At the r2SCAN meta-GGA level, the Σ83 (735)[11-2] symmetric tilt grain boundary in diamond-cubic Ge (remark: may depend on the cell's size) shows a shortest Ge-Ge distance of 2.36 Å.